Computed values

1. UMn4P2 in P42/mnm, (001) surface, 7.1 Å film: PBEsol+SOC (remark: doubtful) average DOS within approximately ±0.2 eV of the Fermi level 1.587 states/eV per atom, largest single-site spin moment (m<sub>max</sub>) 2.421 μB, magnitude of the largest atomic orbital magnetic moment 0.615 μB
2. (11-20) LaYS<sub>2</sub> surface in R-3m, 3.9 Å thick film: HSE06 (remark: doubtful) average DOS within approximately ±0.2 eV of the Fermi level 0.676 states/eV per atom